Computed values

compound  space group  method  remark  energy of formation [eV/atom]  expt.
molybdenum tungsten hydride Mo$_2$WH$_3$  No. 63  MACE-MPA-0 (machine-learned potential)  -  0.0  -
titanium copper germanide Ti$_3$Cu$_4$Ge$_2$  No. 189  HSE06  -  -0.4  -
Cd$_5$SSe$_4$  No. 119  SOGGA  -  -0.5  -
Sr3Ca5As4  C2  SCAN+rVV10  -  -1.0  -
Sr-Ca-Ag-Zn compound SrCa$_2$Ag$_2$Zn  No. 12  r2SCAN+D3(BJ)  -  -0.2  -
YPd5Te  P4/mmm  r2SCAN+SOC  -  -0.6  -
CaCO3  Imm2  BEEF-vdW  -  -2.3  CaCO3 (marble (calcite), R-3c): formation enthalpy = -1207 kJ/mol, or -2.502 eV/atom (298 K)
magnesium cadmium platinum oxide MgCdPtO$_4$  No. 74  GGA-PBEsol  -  -1.4  -
W-Ni compound WNi  No. 51  PET-OMat-S (machine-learned potential)  -  0.0  -
beryllium mercury magnesium selenide BeHgMgSe$_3$  No. 44  r2SCAN+rVV10  doubtful: it includes the strain energy of another functional's geometry  -0.8  -
magnesium platinum telluride MgPtTe  No. 216  PET-MAD-S 1.6 (machine-learned potential)  -  -0.7  -
Mn-Sn compound Mn$_2$Sn  No. 139  GGA-PBEsol  -  0.2  -